{"formula": "4H-SiC", "sg": "P63mc", "case": "Pd on C's site, 4H polytype, hexagonal (h) C site, neutral, 1e20 defects/cm³", "xc": "r2SCAN + T-matrix and Boltzmann transport", "remark": "this method missed its lab check", "mean phonon-defect scattering rate from the force-constant change alone (2 THz) [ns⁻¹]": 0.30, "mean phonon-defect scattering rate from the force-constant change alone (3 THz) [ns⁻¹]": 1.7, "mean phonon-defect scattering rate from the force-constant change alone (4 THz) [ns⁻¹]": 7.0, "mean phonon-defect scattering rate from the force-constant change alone (6 THz) [ns⁻¹]": 110, "mean phonon-defect scattering rate from the force-constant change alone (8 THz) [ns⁻¹]": 150, "mean phonon-defect scattering rate from the force-constant change alone (12 THz) [ns⁻¹]": 110}
{"formula": "H-covered Si(001)-2×1, strained by −1.5% in its plane", "case": "neutral Pb atom on Si's site, 2.29 nm² surface cell", "xc": "rev-vdW-DF2//r2SCAN+rVV10", "remark": "r2SCAN+rVV10 missed its lab check", "segregation energy from the ninth atomic layer to the top atomic layer (negative if favourable) [eV]": -0.25, "segregation energy from the ninth atomic layer to the second atomic layer (negative if favourable) [eV]": -0.29, "segregation energy from the ninth atomic layer to the third atomic layer (between the dimer rows) (negative if favourable) [eV]": -0.29, "segregation energy from the ninth atomic layer to the third atomic layer (under a dimer row) (negative if favourable) [eV]": 0.01, "segregation energy from the ninth atomic layer to the fourth atomic layer (between the dimer rows) (negative if favourable) [eV]": -0.25, "segregation energy from the ninth atomic layer to the fourth atomic layer (under a dimer row) (negative if favourable) [eV]": 0.17}
{"formula": "TaC (tantalum(IV) carbide)", "sg": "Fm3̄m", "case": "K diffusing by the vacancy mechanism, Ta-site substitutional–vacancy pair, vacancy also on the Ta site", "xc": "RPBE on r2SCAN geometries", "remark": "the same calculation in r2SCAN missed its lab check", "activation energy of diffusion at a fixed vacancy concentration [eV]": 5.18}
{"formula": "reaction HF* → F* + H* on Si-terminated TaSi₂(101̄2) precovered with 19.6 F per nm²", "case": "surface cell area 1.53 nm²", "xc": "harmonic transition-state theory on RPBE//rev-vdW-DF2", "remark": "the layer has a lower arrangement that the search missed; the surface itself rearranges; counts from the reactant's rearranged layer; the top may be too high, as its layer is in a higher form than the reactant's; may include a further rebuilding of the surface; a lower path, on which other bonds change too, may exist", "log10 of the reaction probability per collision from the gas (300 °C, if the layer doesn't block it)": -22.3}